Calculated properties

Ni₂Pd₃Fe (space group P2/m, No. 10)
functional: HSE
remark: doubtful: it relaxed to a cell whose proportions differ from the given one's by over 8%
net magnetic moment: 1.04 μB per atom

BaSbSe₂F (space group P2₁/c, No. 14), isolated sheet, 1-layer-thick film
functional: HSE06+D3
remark: doubtful
hole mass (harmonic mean over directions): 0.624 m_e

ordered Mg₀.₄Hg₀.₂Zn₀.₄Se (space group R3m, No. 160)
functional: GGA-PBEsol
mean electron effective mass: 0.09 electron masses

DyTlSe2 (space group R-3m)
functional: HISS
net magnetic moment: 1.24 μB per atom

ordered Hf₀.₅Ti₀.₅NiSi (space group R3m, No. 160)
functional: HSE
mean electron effective mass: 0.57 electron masses

Sc₃Y₃MgSe₈ (space group R3̄m, No. 166), neutral selenium vacancy (6-fold site), vs. pure elements, 30 atoms/cell
functional: GGA-PBEsol
formation energy: 3.87 eV

SrPd3P (space group C2/m), Au substituting for Pd (12-fold site), 1 in 18
functional: HSE
remark: doubtful: it relaxed to a cell whose proportions differ from the given one's by over 8%
density of states within about 0.4 eV of the Fermi level: 0.293 states/eV per atom

Sn₃Ge₃Si (space group Cm, No. 8), neutral silicon vacancy (next to 1 Ge, 1 Si and 2 Sn), simulation box of 42 atoms
functional: SG4
remark: doubtful: a label or description may not fit the structure that was computed
density of states within about 0.4 eV of the Fermi level: 0.209 states/eV per atom

Hf₂Ti₃C₂N₃ (space group R3̄m, No. 166), tungsten-on-hafnium substitution, 1 in every 8 substituted
functional: SCAN+rVV10
density of states within about 0.4 eV of the Fermi level: 0.324 states/eV per atom

Sn₄CuTi (space group P4/mcc, No. 124)
functional: HSE
density of states within about 0.4 eV of the Fermi level: 0.505 states/eV per atom

IrRuMo₄WTa (space group Pmm2, No. 25)
functional: r²SCAN
bulk modulus: 289 GPa

ordered In₀.₈₇₅Ga₀.₁₂₅Sb (space group Pmm2, No. 25), neutral antimony vacancy (site 2 of 6), simulation box of 32 atoms
functional: WC
theoretical gap between filled and empty levels: 0.000 eV

hcp Al (space group P6₃/mmc, No. 194)
functional: GGA-PBEsol
theoretical band gap: 0.00 eV
experiment: Al (Fm-3m): band gap = 0 eV (a metal, no gap)

ZrTa3Al2C2 (space group P3m1)
functional: r²SCAN
volume: 14.9 Å³ per atom

CuAu₃, (0001)-oriented slab, t_film ≈ 12 Å, surface ∥ parent {0001}_hex, Zn replacing the outermost Au
functional: GGA-PBEsol
work function: 4.66 eV

AlCuNiZr (space group F4̄3m, No. 216), (110) slab, 8.6-Å-thick slab
functional: mTASK
work function: 3.48 eV